Calculated properties

r²SCAN gives neutral Li_i in NaLaTi2O6 (Pmn2_1) (cell size N_atoms = 40) a maximum change in position of a host atom of 0.604 Å.

r²SCAN predicts that a neutral Ge interstitial in BaPd6Ge4 (P-6m2) (33-atom cell) has a maximum change in position of a host atom of 1.176 Å.

r²SCAN gives neutral Ne_i in Ag2ZnSnS2Te2 (Fmm2) (cell size N_atoms = 32) a maximum change in position of a host atom of 0.151 Å.

PBEsol predicts that a neutral As interstitial in Ga6AlAsSb6 (R3m) (42-atom cell) has a maximum change in position of a host atom of 1.423 Å.

r²SCAN predicts that a neutral B interstitial in Mn3Fe3Ge2 (P-6m2) (24-atom cell) has a maximum change in position of a host atom of 0.224 Å.

r2SCAN+D3(BJ) predicts that a neutral Hf interstitial in Hf2Sn2S3Se5 (P3m1) (36-atom cell) has a maximum change in position of a host atom of 2.809 Å.

HSE06 predicts that neutral V_Se in CaAl2S2Se2 (Cccm) (cell size N_atoms = 56) has a maximum change in position of a host atom of 0.260 Å.

r²SCAN predicts that a neutral Cu interstitial in Ba2ZrTiO6 (Fm-3m) (30-atom cell) has a maximum change in position of a host atom of 0.486 Å.

r²SCAN gives a neutral As interstitial in Ga2Al5As7 (Cm) (42-atom cell) a maximum change in position of a host atom of 0.921 Å.

r²SCAN gives neutral Zn_i in BaZnGa (Pnma) (cell size N_atoms = 24) a maximum change in position of a host atom of 1.499 Å.

r²SCAN predicts that neutral Mg_i in BaMg9Al3 (P-1) (cell size N_atoms = 26) has a maximum change in position of a host atom of 2.062 Å.

PBEsol gives neutral N_i in TaMnNi14 (P4/mmm) (cell size N_atoms = 32) a maximum change in position of a host atom of 0.170 Å.

r²SCAN gives neutral H_i in LaNi6Si4 (P-6m2) (cell size N_atoms = 33) a maximum change in position of a host atom of 0.069 Å.

r²SCAN gives neutral C_i in HfWRuC (P-6m2) (cell size N_atoms = 32) a maximum change in position of a host atom of 0.164 Å.

r²SCAN predicts that neutral V_P in Ca3As2P (P-62m) (cell size N_atoms = 36) has a maximum change in position of a host atom of 0.212 Å.

r²SCAN predicts that neutral In_i in YInSe3 (R-3) (cell size N_atoms = 30) has a maximum change in position of a host atom of 0.230 Å.

r²SCAN predicts that neutral C_i in AgCu9 (Cmmm) (cell size N_atoms = 50) has a maximum change in position of a host atom of 0.201 Å.

r²SCAN predicts that neutral Cu_i in CuCo2Te4 (I4_1/amd) (cell size N_atoms = 28) has a maximum change in position of a host atom of 0.070 Å.

r2SCAN+D3(BJ) predicts that neutral Hg_i in Ca2HgBr6 (C2/m) (cell size N_atoms = 27) has a maximum change in position of a host atom of 0.851 Å.

r²SCAN predicts that neutral O_i in Ti6NiBi2 (P31m) (cell size N_atoms = 27) has a maximum change in position of a host atom of 0.145 Å.

PBEsol gives neutral V_C (site 2 of 3) in Si6C5Ge (P-4m2) (cell size N_atoms = 48) a maximum change in position of a host atom of 1.523 Å.

r²SCAN predicts that neutral B_i in AgCuGa (P-6m2) (cell size N_atoms = 36) has a maximum change in position of a host atom of 0.277 Å.

r²SCAN gives a neutral Al vacancy (next to 2 Al) in Ca5Al4 (C2/m) (36-atom cell) a maximum change in position of a host atom of 1.009 Å.

r²SCAN predicts that neutral In_i in Mo3InS3 (P6_3/m) (cell size N_atoms = 28) has a maximum change in position of a host atom of 0.738 Å.

r²SCAN gives neutral C_i in ordered Hf0.75Ti0.25Ir3 (P4/mmm) (cell size N_atoms = 32) a maximum change in position of a host atom of 0.093 Å.

r²SCAN gives neutral O_i in In2GaBAs4 (Pmm2) (cell size N_atoms = 32) a maximum change in position of a host atom of 0.843 Å.

PBEsol gives neutral N_i in RuCo2Ag (P3m1) (cell size N_atoms = 36) a maximum change in position of a host atom of 0.225 Å.

r²SCAN predicts that neutral H_i in Sr2NiAuN (P4/mmm) (cell size N_atoms = 30) has a maximum change in position of a host atom of 0.100 Å.

r²SCAN predicts that neutral V_Ag in Sr2PdAg (P2_1/m) (cell size N_atoms = 32) has a maximum change in position of a host atom of 0.130 Å.

r²SCAN predicts that neutral V_O (site 2 of 5) in Li2UMo2O10 (P-1) (cell size N_atoms = 30) has a maximum change in position of a host atom of 0.356 Å.

r²SCAN predicts that neutral O_i in Ti3Mo4RuN8 (Cm) (cell size N_atoms = 32) has a maximum change in position of a host atom of 0.492 Å.

r²SCAN gives neutral As_i in Ca3AsP2 (P-62m) (cell size N_atoms = 36) a maximum change in position of a host atom of 2.139 Å.